crystal, case, theory, remark, backward activation energy from the adsorbed product complex [eV]
α-cristobalite SiO2(101) with 4.9 single silanols per nm², "reaction O-GaEt2* + H2O2 → O-GaEt(OEt)* + H2O (oxidant's insertion; following O-H* + GaEt3 → O-GaEt2* + C2H6; the grafted Ga is bonded to one O and one OH of the surface), 1.63 nm² cell", HSE06-D3(BJ)//r2SCAN+rVV10, not checked against measurements; a higher saddle may lie on the way; the saddle covers only a later part of the step; the saddle covers only part of the step, 0.13